{"compound": "B6P5N", "space_group": "Cm", "system": "+4.5% shear strain between [100] and [010]", "method": "DFT (LDA)", "electron effective mass [m_e]": 0.36}
{"compound": "ordered Sn₀.₁₂₅Si₀.₈₇₅C", "space_group": "#8", "system": "+0.5% biaxial strain in the (001) plane", "method": "DFT-PBEsol", "electron effective mass [m_e]": 0.29}